Computed values

Crystal; Symmetry; measured; Functional; Formation energy [eV per atom]
SrCaZn; No. 129; -; r2SCAN meta-GGA; -0.14
NaIr4Sb12; No. 204; -; r2SCAN meta-GGA; -0.40
Pb2PtO6; No. 58; -; r2SCAN meta-GGA; -0.86
chalcopyrite AgGaTe2; -; formation enthalpy -0.3633 eV/atom; r2SCAN+rVV10; -0.30
AcIn4; No. 74; -; r2SCAN+rVV10; -0.45
Zr3TaC3N; R3m; -; r2SCAN meta-GGA; -1.21
CaBi2Ta2O9; No. 139; -; r2SCAN+rVV10; -2.62
Ni3Sn; No. 194; formation enthalpy -97.3 kJ/mol (298 K); DFT (PBEsol); -0.22
orthorhombic FeB4; -; -; r2SCAN meta-GGA; -0.09
Ba3WO6; No. 225; -; r2SCAN meta-GGA; -2.83
Rb2Mo3O10; C2/c; -; r2SCANh; -2.18
Ga4GeTe3; No. 221; -; r2SCAN+rVV10; -0.05
Cu3VO6; No. 36; -; r2SCAN+U; -1.23
YWN3; No. 15; -; HSE06+D3; -1.05
RbSm(CO3)2; No. 15; -; r2SCAN+rVV10; -2.35
Cu2MnTi3Se8; No. 166; -; r2SCAN meta-GGA; -1.01
Mo2TeSe3; No. 156; -; vdW-DF-cx; -0.57
Tm3MgIr4; R-3m; -; r2SCAN meta-GGA; -0.87
hexagonal close-packed Zn; -; -; vdW-DF-cx; 0.00
Sc2WC2; C2/m; -; r2SCAN meta-GGA; -0.49
Y3HfN4; No. 12; -; r2SCAN meta-GGA; -1.98
GdZnSi3; No. 65; -; r2SCAN+rVV10; -0.23
Sc5Se4; No. 87; -; r2SCAN meta-GGA; -1.51
Sr2Ga6O11; Pnnm; -; PBE0; -2.24
AgCu2SbS4; No. 121; -; r2SCAN meta-GGA; -0.27
Zr2SiAsPo2; No. 115; -; rev-vdW-DF2; -0.71
ScTe; No. 194; -; r2SCAN meta-GGA; -1.32
In2Ga4O9; No. 12; -; r2SCAN meta-GGA; -1.99
Ta3B4; No. 71; -; r2SCAN meta-GGA; -0.82
Cu2GaBS4; No. 82; -; r2SCAN+rVV10; -0.58
stannite Cu2CdGeSe4; I-42m; -; r2SCAN meta-GGA; -0.42
wurtzite MgS; P63mc; MgS (niningerite, Fm-3m): formation enthalpy -1.8 eV/atom (298.15 K); r2SCAN meta-GGA; -1.65